Computed values

tetragonal IrNiP [P4/nmm]; DFT (PBEsol) (remark: without LO-TO splitting); highest Γ-point phonon frequency: 507 cm^-1
tetragonal Mn2In3 [P4/m]; MACE-MPA-0 (machine-learned potential) (remark: not the ground state; without LO-TO splitting); highest Γ-point phonon frequency: 156 cm^-1